Computed values

freestanding monolayer 2H-WSe2 with CH3 at the Se site was studied in r2SCAN+rVV10 (remark: the same atoms are lower as another defect; such values missed their lab check), where its (0/+) charge transition level above the VBM equals 1.01 eV, its donor ionization energy (0/+) equals 0.69 eV, its ε(+1/0) vs. vacuum equals -4.33 eV, its acceptor ionization energy (-/0) equals 1.61 eV, its (-/0) charge transition level below the CBM equals 0.09 eV and its ε(0/-1) vs. vacuum equals -3.74 eV. Ge on Al's site next to interstitial H in α-Al2O3 in R-3c (in its lowest form at each charge) was studied in DFT-HSE06 (remark: not checked against measurements), where its acceptor ionization energy (-/0) equals 5.83 eV, its shift per unit pressure of the (0/-1) defect level measured from the valence band edge, ET − EV equals 37 meV/GPa and its ∂(E_CBM − ε(0/-1))/∂P equals 15 meV/GPa. A Co interstitial defect (Co_i) in zinc-blende AlP in F-43m was studied in DFT-HSE06 (remark: a lower state may be missing; less sure for a partly filled d or f shell; this method missed its lab check), where its (0/+) charge transition level above the VBM equals 2.14 eV and its donor ionization energy (0/+) equals 0.14 eV. Within DFT-HSE06, P on Si's site in β-Si3N4 in P63/m (net spin 1 μB at charge 0 and 0 μB at charge -1, in a metastable form at charge 0) (remark: one charge is never the lowest (negative U); it has rearranged away from the named sites) is found to have an acceptor ionization energy (-/0) of 3.25 eV and a (-/0) charge transition level below the CBM of 2.52 eV. O2-substituted 1T-HfS2 single layer, O2 on the S sublattice, free-standing was studied in r2SCAN+rVV10 (remark: the same atoms are lower as another defect; such values missed their lab check), where its (0/2+) charge transition level above the VBM equals -0.36 eV, its (0/2+) charge transition level below the CBM equals 1.99 eV and its ε(+2/0) vs. vacuum equals -7.07 eV. Sb interstitial in hydrogenated amorphous silicon nitride (a-SiN:H, 20 at.% H) (averaged over cells with only the lowest-energy site of each counted) was studied in r2SCAN+rVV10 on r2SCAN geometries (remark: not checked against measurements; the glass is a bond-switching model; the guest binds to a flaw of the glass in some cells), where its (2+/3+) charge transition level above the VBM equals 0.38 eV, its (+/2+) charge transition level above the VBM equals 0.66 eV, its (0/+) charge transition level above the VBM equals 1.45 eV and its acceptor ionization energy (-/0) equals 2.02 eV. Within DFT-HSE06, a Hf interstitial (Hf_i) in monoclinic HfO2 in P21/c (spin magnetic moments of 1 and 0 μB in charge states +3 and +2, respectively) is found to have a (2+/3+) charge transition level above the VBM of 3.94 eV and a (2+/3+) charge transition level below the CBM of 1.77 eV. N on O's site next to N on O's site in wurtzite ZnO in P63mc (in its lowest form at each charge) was studied in DFT-HSE06 (remark: not checked against measurements), where its (-/2+) charge transition level above the VBM equals 1.85 eV, its shift per unit pressure of the (+2/-1) defect level measured from the valence band edge, ET − EV equals -28 meV/GPa and its ∂(E_CBM − ε(+2/-1))/∂P equals 44 meV/GPa. Within r2SCAN+rVV10 with spin–orbit coupling, Ni-for-Se substitution in a freestanding 2H-phase MoSe2 monolayer (remark: such values missed their lab check) is found to have a (0/+) charge transition level above the VBM of -0.29 eV, a donor ionization energy (0/+) of 1.76 eV, an ε(+1/0) vs. vacuum of -5.77 eV, an acceptor ionization energy (-/0) of 1.36 eV, a (-/0) charge transition level below the CBM of 0.10 eV and an ε(0/-1) vs. vacuum of -4.12 eV. The O-P pair (O_C–P_Si) in 3C-SiC in F-43m (most stable configuration of each charge state) was studied in DD-r2SCAN (remark: the pair may not be bound; not checked against measurements), where its (+/2+) charge transition level above the VBM equals 1.21 eV, its shift per unit pressure of the (+2/+1) defect level measured from the valence band edge, ET − EV equals 6 meV/GPa and its ∂(E_CBM − ε(+2/+1))/∂P equals -8 meV/GPa. Within DD-RSH-CAM, an As dopant on an O site (As_O) in monoclinic ZrO2 in P21/c (4e Wyckoff site with mixed coordination by zirconium (3) and oxygen (1), ⟨d⟩ = 2.21 Å over all neighbours) (remark: this method missed its lab check) is found to have a (+/3+) charge transition level above the VBM of 3.52 eV, a (+/3+) charge transition level below the CBM of 2.77 eV, a (-/+) charge transition level above the VBM of 4.25 eV and a (-/+) charge transition level below the CBM of 2.03 eV. Within r2SCAN+rVV10 with spin–orbit coupling, Ni adatom on freestanding monolayer 1T-ZrS2 (remark: such values missed their lab check) is found to have a (+/2+) charge transition level above the VBM of -0.10 eV, a (+/2+) charge transition level below the CBM of 1.59 eV, an ε(+2/+1) vs. vacuum of -6.85 eV, a (0/+) charge transition level above the VBM of 0.45 eV, a donor ionization energy (0/+) of 1.05 eV and an ε(+1/0) vs. vacuum of -6.31 eV. Mo-site Y paired with a neighbouring S vacancy in free-standing ML 2H-MoS2 was studied in DFT-HSE06 (remark: such values missed their lab check), where its acceptor ionization energy (-/0) equals 1.02 eV, its (-/0) charge transition level below the CBM equals 1.20 eV, its ε(0/-1) vs. vacuum equals -5.36 eV, its (2-/-) charge transition level above the VBM equals 2.10 eV, its (2-/-) charge transition level below the CBM equals 0.12 eV and its ε(-1/-2) vs. vacuum equals -4.27 eV. Within DD-r2SCAN, the Li-Sn pair (Li_Zn–Sn_Ga) in Ga1 In1 O4 Zn1 in P2/m (cation-ordered structure, lowest-energy configuration for each charge state) (remark: not checked against measurements) is found to have a (0/+) charge transition level above the VBM of 0.80 eV, a shift per unit pressure of the (+1/0) defect level measured from the valence band edge, ET − EV of -21 meV/GPa and a ∂(E_CBM − ε(+1/0))/∂P of 44 meV/GPa. Te on Si's site next to a vacancy of Si in diamond cubic Si in Fd-3m (net spin 2 μB at charge 0 and 1 μB at charge -1) was studied in HISS (remark: the spin is unsure; this method missed its lab check), where its acceptor ionization energy (-/0) equals 1.27 eV and its (-/0) charge transition level below the CBM equals 0.14 eV. Within G₀W₀@r2SCAN + r2SCAN relaxation energies, a P interstitial defect (P_i) in Mg1 O1 (remark: a lower state may be missing; an unsure finite-size correction; the host's gap may be too narrow; not converged with the cell's size; not checked against measurements) is found to have a (3+/5+) charge transition level above the VBM of 1.75 eV. A B interstitial defect (B_i) in rutile SnO2 in P42/mnm was studied in HSE06 + a hydrogenic model with r2SCAN's band mass (remark: a lower state may be missing; the host's gap may be too narrow; this method missed its lab check), where its (2+/3+) charge transition level above the VBM equals 2.64 eV, its (2+/3+) charge transition level below the CBM equals 0.22 eV, its (+/2+) charge transition level above the VBM equals 2.76 eV, its (+/2+) charge transition level below the CBM equals 0.10 eV, its (0/+) charge transition level above the VBM equals 2.84 eV and its donor ionization energy (0/+) equals 0.03 eV. Within dielectric-dependent range-separated hybrid r2SCAN, intralayer interstitial Fe in free-standing monolayer SnS2 (1T phase) (remark: the same atoms are lower as another defect; such values missed their lab check) is found to have a (0/+) charge transition level above the VBM of 2.28 eV, a donor ionization energy (0/+) of 1.30 eV and an ε(+1/0) vs. vacuum of -5.74 eV. Within DFT-HSE06, Bi adatom on freestanding monolayer 1T-ZrSe2 (remark: such values missed their lab check) is found to have a (+/2+) charge transition level above the VBM of 0.33 eV, a (+/2+) charge transition level below the CBM of 0.88 eV, an ε(+2/+1) vs. vacuum of -5.85 eV, a (0/+) charge transition level above the VBM of 0.90 eV, a donor ionization energy (0/+) of 0.30 eV and an ε(+1/0) vs. vacuum of -5.28 eV. Within DFT-HSE06, a vanadium atom replacing one tungsten atom in a freestanding 2H-phase WS2 monolayer biaxially stretched by 2% (remark: such values missed their lab check) is found to have an acceptor ionization energy (-/0) of 0.76 eV, a (-/0) charge transition level below the CBM of 1.12 eV and an ε(0/-1) vs. vacuum of -5.27 eV. Within dielectric-dependent range-separated hybrid r2SCAN, S_Mo point defect in 1L Janus MoSSe (2H), free-standing (remark: such values missed their lab check) is found to have a (0/+) charge transition level above the VBM of 0.54 eV, a donor ionization energy (0/+) of 2.05 eV, an ε(+1/0) vs. vacuum of -5.79 eV, an acceptor ionization energy (-/0) of 1.67 eV, a (-/0) charge transition level below the CBM of 0.92 eV and an ε(0/-1) vs. vacuum of -4.67 eV. Within dielectric-dependent range-separated hybrid r2SCAN, free-standing MoSi2N4 monolayer with an H adatom (remark: a shallow level, mostly set by the cell's size; depends on the cell's size; one charge is never the lowest in HSE06 (negative U); such values missed their lab check) is found to have a (0/+) charge transition level above the VBM of 2.16 eV, a donor ionization energy (0/+) of 0.69 eV and an ε(+1/0) vs. vacuum of -3.87 eV. Substitutional W (W_C) in diamond (C) (most stable configuration of each charge state) was studied in DFT-HSE06, where its (0/+) charge transition level above the VBM equals 1.25 eV, its shift per unit pressure of the (+1/0) defect level measured from the valence band edge, ET − EV equals 1 meV/GPa and its ∂(E_CBM − ε(+1/0))/∂P equals 4 meV/GPa. Interstitial B in HfSiO4 in I41/amd was studied in r2SCAN with HSE06 band edges (remark: a lower state may be missing; the host's gap may be too narrow), where its (-/+) charge transition level above the VBM equals 5.05 eV and its (-/+) charge transition level below the CBM equals 2.19 eV. Within r2SCAN with HSE06 band edges, a W dopant on a Sc site (W_Sc) in Al7 N8 Sc1 in Cm (chemically ordered alloy) (remark: spin-orbit coupling matters here, and is left out; less sure for a partly filled d or f shell; the host's gap may be too narrow) is found to have a (+/2+) charge transition level above the VBM of 2.61 eV, a (+/2+) charge transition level below the CBM of 2.73 eV, a (0/+) charge transition level above the VBM of 4.19 eV and a donor ionization energy (0/+) of 1.15 eV. Within DFT-HSE06, a C interstitial defect (C_i) in Al1 N1 (remark: a lower state may be missing; the host's gap may be too narrow; this method missed its lab check) is found to have an acceptor ionization energy (-/0) of 3.74 eV, a (-/0) charge transition level below the CBM of 1.85 eV, a (2-/-) charge transition level above the VBM of 4.27 eV and a (2-/-) charge transition level below the CBM of 1.33 eV. Within rev-vdW-DF2, freestanding monolayer h-BN with Ga substituted at the N site (remark: such values missed their lab check) is found to have a (0/+) charge transition level above the VBM of 0.87 eV, an ε(+1/0) vs. vacuum of -5.10 eV, an acceptor ionization energy (-/0) of 3.81 eV and an ε(0/-1) vs. vacuum of -2.17 eV. A Gd dopant on a Si site (Gd_Si) in α-quartz SiO2 in P3221 was studied in r2SCAN with HSE06 band edges (remark: a charge may not be stable; an unsure finite-size correction; the carriers may be the host's own; the host's gap may be too narrow; the carriers probably lie mostly on the host's atoms; this method missed its lab check; 4f levels left out), where its (2+/3+) charge transition level above the VBM equals 0.17 eV and its (2+/3+) charge transition level below the CBM equals 7.62 eV. A Ti interstitial defect (Ti_i) in YAG (Y3Al5O12) in Ia-3d was studied in G₀W₀@r2SCAN + r2SCAN relaxation energies (remark: a lower state may be missing; less sure for a partly filled d or f shell; an unsure finite-size correction; the host's gap may be too narrow; not converged with the cell's size; not checked against measurements), where its (3+/4+) charge transition level above the VBM equals 3.19 eV. Within DD-r2SCAN, an Y dopant on a Zr site (Y_Zr) in O4 Si1 Zr1 in I41/amd (most stable configuration of each charge state) (remark: not checked against measurements) is found to have a (0/+) charge transition level above the VBM of 0.69 eV, a shift per unit pressure of the (+1/0) defect level measured from the valence band edge, ET − EV of -8 meV/GPa and a ∂(E_CBM − ε(+1/0))/∂P of 35 meV/GPa. Within r2SCAN+rVV10 with HSE06 band edges, a N interstitial defect (N_i) in γ-InSe (remark: a lower state may be missing) is found to have an acceptor ionization energy (-/0) of 0.30 eV and a (-/0) charge transition level below the CBM of 0.86 eV. A H interstitial defect (H_i) in c-In2O3 was studied in DD-RSH-CAM + a hydrogenic model with r2SCAN's band mass (remark: a lower state may be missing; the host's gap may be too wide; this method missed its lab check), where its (0/+) charge transition level above the VBM equals 3.65 eV and its donor ionization energy (0/+) equals 0.03 eV.